First-principles data

PBEsol run on half-Heusler TiIrSb finished: volume = 19.0 A^3/atom
PBEsol+DMFT run on TiAuZn (P4mm) finished: maximum PM-phase persistent d-shell moment = 0.514 μB, largest instantaneous d-electron local moment = 1.751 μB, quasiparticle mass enhancement factor m*/mb = 1.458